DFT results

When an O atom (bonded to 3 In and 1 Ga; 3.49 Å from the defect) at an O vacancy holding one H (charge -1; as H on metal; the missing O was bonded to 2 In and 2 Ga; nearest metals In at 1.6 Å, In at 2.0 Å, Ga at 2.2 Å, Ga at 3.0 Å and Ga at 3.3 Å) in amorphous In-Ga-O with In:Ga = 2:1 is calculated with DFT-r2SCAN (remark: not checked against measurements; a learned potential made the glass; it may ionize in a larger cell; metals trap two of the electrons, and in HSE06 such forms are almost never as stable as charge +1; includes a lasting rearrangement of the glass; without the cell's charged background, about 0.2 eV higher per unit of positive charge; with the core hole its sign may differ), the initial-state O 1s core-level binding energy shift relative to the O average in the defect-free film is -0.15 eV and the initial-state O 1s core-level binding energy shift relative to the same atom in the defect-free structure is -0.30 eV.

We ran DFT-r2SCAN on an O atom (bonded to 1 In, 1 Ga and 2 Zn; 3.48 Å from the defect) at interstitial H (charge -1; as a hydroxyl; nearest metals Zn at 2.5 Å, Zn at 2.5 Å, Zn at 2.7 Å, Ga at 2.8 Å and In at 3.1 Å) in a-In–Ga–Zn–O with cation ratio In:Ga:Zn = 1:1:2 (remark: not checked against measurements; a learned potential made the glass; it may ionize in a larger cell; metals trap two of the electrons, and in HSE06 such forms are almost never as stable as charge +1; includes a lasting rearrangement of the glass; without the cell's charged background, about 0.2 eV higher per unit of positive charge; with the core hole its sign may differ) and found that its initial-state O 1s core-level binding energy shift relative to the O average in the defect-free film is 0.09 eV and its initial-state O 1s core-level binding energy shift relative to the same atom in the defect-free structure is 0.03 eV.

We ran DFT-r2SCAN on an O atom (bonded to 3 Ga; 2.61 Å from the defect) at an O vacancy (charge +2; the missing O was bonded to 2 Ga and 1 Zn; nearest metals Ga at 2.1 Å, Ga at 2.5 Å, Zn at 2.6 Å, Ga at 2.9 Å and Ga at 3.3 Å) in amorphous Ga-Zn-O with Ga:Zn = 5:1 (remark: not checked against measurements; a learned potential made the glass; includes a lasting rearrangement of the glass; without the cell's charged background, about 0.2 eV higher per unit of positive charge; with the core hole its sign may differ) and found that its initial-state O 1s core-level binding energy shift relative to the O average in the defect-free film is 0.11 eV and its initial-state O 1s core-level binding energy shift relative to the same atom in the defect-free structure is -0.33 eV.

We ran DFT-r2SCAN on an O atom (bonded to 1 Ga and 3 Zn; 3.09 Å from the defect) at an O vacancy holding two H (charge 0; as two H on metals; the missing O was bonded to 4 Zn; nearest metals Zn at 2.0 Å, Zn at 2.1 Å, Zn at 2.4 Å, Zn at 2.8 Å and Zn at 2.9 Å) in amorphous Ga-Zn-O with Ga:Zn = 1:5 (remark: not checked against measurements; a learned potential made the glass; includes a lasting rearrangement of the glass; with the core hole its sign may differ) and found that its initial-state O 1s core-level binding energy shift relative to the O average in the defect-free film is 0.71 eV and its initial-state O 1s core-level binding energy shift relative to the same atom in the defect-free structure is 0.52 eV.

When an O atom (neighbours Zn at 1.97 Å (which has 4 O), Zn at 1.98 Å (4 O), In at 2.06 Å (4 O), In at 2.35 Å (6 O)) in amorphous In-Zn-O with In:Zn = 2:1 (defect-free, melt-quenched sample 5) is calculated with DFT-r2SCAN (remark: not checked against measurements; a learned potential made the glass), the initial-state O 1s core-level binding energy shift relative to the O average in the defect-free film is 0.16 eV.

When an O atom (bonded to 1 In and 2 Ga; 3.03 Å from the defect) at interstitial H (charge +1; as a hydroxyl; nearest metals Ga at 2.4 Å, Ga at 2.4 Å, Ga at 2.8 Å, Zn at 3.0 Å and Ga at 3.1 Å) in a-In–Ga–Zn–O with cation ratio In:Ga:Zn = 1:4:1 is calculated with DFT-r2SCAN (remark: not checked against measurements; a learned potential made the glass; without the cell's charged background, about 0.2 eV higher per unit of positive charge; with the core hole its sign may differ), the initial-state O 1s core-level binding energy shift relative to the O average in the defect-free film is -0.11 eV and the initial-state O 1s core-level binding energy shift relative to the same atom in the defect-free structure is 0.06 eV.

We ran DFT-r2SCAN on an O atom (neighbours Ga at 1.83 Å (which has 4 O), Ga at 1.90 Å (4 O), Zn at 1.98 Å (4 O); 3.75 Å from the defect) at an O vacancy (charge 0; the missing O was bonded to 2 Ga and 2 Zn; nearest metals Ga at 1.2 Å, Ga at 1.6 Å, Zn at 2.4 Å, Zn at 2.4 Å and Zn at 3.4 Å) in amorphous Ga-Zn-O with Ga:Zn = 1:1 (remark: not checked against measurements; a learned potential made the glass; with the core hole its sign may differ) and found that its initial-state O 1s core-level binding energy shift relative to the O average in the defect-free film is -0.31 eV and its initial-state O 1s core-level binding energy shift relative to the same atom in the defect-free structure is -0.46 eV.

We ran DFT-r2SCAN on an O atom (bonded to 2 Ga and 1 Zn; 3.36 Å from the defect) at interstitial H (charge -1; as a hydroxyl; nearest metals Zn at 2.3 Å, Zn at 2.3 Å, Zn at 2.5 Å, Zn at 2.6 Å and Zn at 2.8 Å) in a-In–Ga–Zn–O with cation ratio In:Ga:Zn = 2:1:3 (remark: not checked against measurements; a learned potential made the glass; metals trap two of the electrons, and in HSE06 such forms are almost never as stable as charge +1; includes a lasting rearrangement of the glass; without the cell's charged background, about 0.2 eV higher per unit of positive charge; with the core hole its sign may differ) and found that its initial-state O 1s core-level binding energy shift relative to the O average in the defect-free film is 0.41 eV and its initial-state O 1s core-level binding energy shift relative to the same atom in the defect-free structure is 0.09 eV.

When an O atom (bonded to 3 In; to 4 In without the defect; 2.36 Å from the defect) at an O vacancy holding one H (charge +1; as H on metal; the missing O was bonded to 3 In; nearest metals In at 1.9 Å, In at 2.1 Å, In at 2.3 Å, In at 3.1 Å and Ga at 3.3 Å) in a-In–Ga–Zn–O with cation ratio In:Ga:Zn = 2:1:1 is calculated with DFT-r2SCAN (remark: not checked against measurements; a learned potential made the glass; without the cell's charged background, about 0.2 eV higher per unit of positive charge; with the core hole its sign may differ), the initial-state O 1s core-level binding energy shift relative to the O average in the defect-free film is 0.26 eV and the initial-state O 1s core-level binding energy shift relative to the same atom in the defect-free structure is -0.04 eV.

When an O atom (bonded to 2 In and 2 Zn; 3.32 Å from the defect) at interstitial H (charge -1; as H on metal; nearest metals In at 1.8 Å, In at 1.9 Å, Zn at 3.0 Å, In at 3.2 Å and Ga at 3.2 Å) in a-In–Ga–Zn–O with cation ratio In:Ga:Zn = 3:2:1 is calculated with DFT-r2SCAN (remark: not checked against measurements; a learned potential made the glass; usually not the lowest form at this charge; includes a lasting rearrangement of the glass; without the cell's charged background, about 0.2 eV higher per unit of positive charge; with the core hole its sign may differ), the initial-state O 1s core-level binding energy shift relative to the O average in the defect-free film is -0.17 eV and the initial-state O 1s core-level binding energy shift relative to the same atom in the defect-free structure is -0.04 eV.

When an O atom (bonded to 3 Ga; 2.87 Å from the defect) at an O vacancy (charge 0; the missing O was bonded to 2 Ga and 1 Zn; nearest metals Ga at 1.2 Å, Ga at 1.5 Å, Zn at 2.7 Å, Ga at 3.5 Å and Zn at 3.6 Å) in amorphous Ga-Zn-O with Ga:Zn = 2:1 is calculated with DFT-r2SCAN (remark: not checked against measurements; a learned potential made the glass; includes a lasting rearrangement of the glass; with the core hole its sign may differ), the initial-state O 1s core-level binding energy shift relative to the O average in the defect-free film is 0.32 eV and the initial-state O 1s core-level binding energy shift relative to the same atom in the defect-free structure is -0.25 eV.

When an O atom (bonded to 4 In; 3.46 Å from the defect) at interstitial H (charge +1; as a hydroxyl; nearest metals In at 2.4 Å, In at 2.6 Å, In at 2.7 Å, Ga at 2.8 Å and Ga at 2.8 Å) in a-In–Ga–Zn–O with cation ratio In:Ga:Zn = 4:1:1 is calculated with DFT-r2SCAN (remark: not checked against measurements; a learned potential made the glass; includes a lasting rearrangement of the glass; without the cell's charged background, about 0.2 eV higher per unit of positive charge; with the core hole its sign may differ), the initial-state O 1s core-level binding energy shift relative to the O average in the defect-free film is 0.16 eV and the initial-state O 1s core-level binding energy shift relative to the same atom in the defect-free structure is 0.09 eV.